Computed values

An O atom (bonded to 2 In and 1 Zn; 2.77 Å from the defect) at an O vacancy holding one H (charge +1; as H on metal; the missing O was bonded to 2 In and 1 Ga; nearest metals Ga at 1.9 Å, In at 2.3 Å, In at 2.6 Å, Zn at 2.8 Å and In at 3.1 Å) in amorphous InGaZnO4 cooled from the melt at 270 K/ps was studied in HSE06 on r²SCAN geometries (remark: such values missed their lab check; a learned potential made the glass), where its NQCC C_Q for ¹⁷O equals 5.87 MHz.